Calculated properties

crystal & case & method & remark & free-surface segregation energy from a substitutional site in bulk Mo (negative if bound) (solute on the Mo fracture surface) [eV] \\
\hline
Sn at the Mo(110)/TaN(0001) coincidence interface with Ta-terminated WC-type TaN & 1 solute per 1.05 nm², 15:14 surface unit cell match, twist angle 0.4°, TaN strain 1.4% and -0.7% & r2SCAN & not checked against measurements; an idealized interface, with no sites tried inside the TaN; the host has moments that may be an artifact & -2.44 \\